Calculated properties

Crystal	Space group	Case	Functional	Remark	Result	experiment
Ti2CrN3	Immm, orthorhombic	-	PW91	-	average DOS within approximately ±0.4 eV of the Fermi level 0.413 states/eV per atom; spin polarisation near the Fermi level -11.03 %; maximum local spin moment 1.944 μB	-
WMoB4	P-6m2, hexagonal	-	PBE	-	average DOS within approximately ±0.4 eV of the Fermi level 0.276 states/eV per atom	-
Au4Ag5Sn3	P3m1	-	LDA	-	average DOS within approximately ±0.4 eV of the Fermi level 0.230 states/eV per atom	-
TaNb7N8	Pmm2, orthorhombic	+4.5% strain applied along the [010] axis	TPSS	-	average DOS within approximately ±0.4 eV of the Fermi level 0.177 states/eV per atom	-
Cd3S2Te	C2/m, monoclinic	shear strain of +1.5% between the [010] and [100] directions	PBE	-	average DOS within approximately ±0.4 eV of the Fermi level 0.140 states/eV per atom	-
Nb4RuAlC2	P-3m1, trigonal	shear strain of +2.25% between the [0001] and [11-20] directions	r2SCAN	-	average DOS within approximately ±0.4 eV of the Fermi level 0.471 states/eV per atom; strain energy per atom 1.823 meV atom⁻¹; τ 1.799 GPa	-
Ti3Nb3Al2C4	P3m1, trigonal	-	PBE	-	average DOS within approximately ±0.4 eV of the Fermi level 0.361 states/eV per atom	-
Mn3S4	Fd-3m, cubic	-	PBE	-	average DOS within approximately ±0.4 eV of the Fermi level 0.628 states/eV per atom; spin polarisation near the Fermi level 52.44 %; maximum local spin moment 3.637 μB	-
MgCd2CoO4	Cm, monoclinic	-	PBEsol	-	average DOS within approximately ±0.4 eV of the Fermi level 0.329 states/eV per atom; maximum local spin moment 2.223 μB	-
LaRu4P12	Im-3, cubic	+1% strain applied along the [001] axis	r2SCAN+D3(BJ)-ATM	-	average DOS within approximately ±0.4 eV of the Fermi level 0.202 states/eV per atom; strain energy per atom 1.309 meV atom⁻¹; uniaxial stress σ (positive in tension) 2.695 GPa	-
NbZrSi2O8	P-4m2, tetragonal	-	PBEsol	doubtful	average DOS within approximately ±0.4 eV of the Fermi level 0.222 states/eV per atom	-
L12 MnPt3	Pm-3m	spins ferromagnetic	PBE	-	average DOS within approximately ±0.4 eV of the Fermi level 0.791 states/eV per atom; spin polarisation near the Fermi level 33.98 %; maximum local spin moment 3.746 μB	MnPt3 (Cu3Au type, Pm-3m): ordered moment = 3.64 μB (for Mn, ordered state)
TaNbRu2	P4mm, tetragonal	+1.5% equibiaxial strain in (110)	r2SCAN+D3(BJ)-ATM	-	average DOS within approximately ±0.4 eV of the Fermi level 0.744 states/eV per atom	-
PdPt2Se3	Cmc2_1, orthorhombic	-	r2SCAN+rVV10	-	average DOS within approximately ±0.4 eV of the Fermi level 0.533 states/eV per atom	-
Mg2CeCu9	P6_3/mmc, hexagonal	-3% equibiaxial strain in (11-20)	LDA	-	average DOS within approximately ±0.4 eV of the Fermi level 0.826 states/eV per atom; strain energy per atom 17.60 meV atom⁻¹; mean in-plane stress σ_∥ (positive = tensile) -7.015 GPa	-
HfV5CN5	P3m1	-	LAK	-	average DOS within approximately ±0.4 eV of the Fermi level 0.650 states/eV per atom	-